Computed values

We ran AFQMC on cohesion (against r2SCAN+rVV10) on monoclinic BeLi₂GeO₄ (Pc, #7) and found that its AFQMC correction to the cohesive energy is -0.07 eV atom⁻¹.

We ran HSE06 on monoclinic Al₂MnO₅ (C2/c, #15) and found that its theoretical bandgap energy is 3.19 eV.

We ran r2SCAN+rVV10 on Hf2SnO6 (P21/c) and found that its theoretical bandgap energy is 2.41 eV.

When hexagonal Cu₃TiSi₃ (P6/mmm, #191) is calculated with r2SCAN, the theoretical bandgap energy is 0.00 eV.

When monoclinic In₂Ge₃N₄ (C2/m, #12) is calculated with r2SCAN, the formation enthalpy is -0.04 eV atom⁻¹.

When orthorhombic SnZrS₃ (Pnma, #62) is calculated with r2SCAN, the E_hull (compound itself excluded from the hull) is -18 meV/atom.

When YCr (Pbcm) is calculated with r2SCAN, the crystal density is 4.96 g/cm3, the E_hull (compound itself excluded from the hull) is 65 meV/atom, the atomization energy per atom is 3.74 eV atom⁻¹ and the density of states at the Fermi energy is 0.58 per eV per atom.

We ran r2SCAN+rVV10 on monoclinic TaSc₂MgS₆ (C2/m, #12) and found that its magnetic moment per atom is 0.00 Bohr magnetons per atom.